Computed values

Formula & Case & Method & a$_{iso}$(¹⁷O) [MHz] & A$_{dip}$(¹⁷O) (A∥ = A$_{iso}$ + 2A_dip) [MHz] & ¹⁷O quadrupole coupling constant [MHz] & Voronoi spin population of the atom [electrons] \\
\hline
monoclinic hafnium(IV) oxide & (Sc$_{Hf}$ + C$_{O}$) complex, charge +2, spin 1/2, on the O site with 3 Hf at a mean 2.08 Å, about C1 symmetry, nucleus: O with 1 C at 1.37 Å, 1 Hf at 2.17 Å and 1 Sc at 2.24 Å, 1.37 Å from the atom with the most spin & DD-PBE0 on HSE06 geometries & -13.4 & -21.7 & -7.46 & 0.124 \\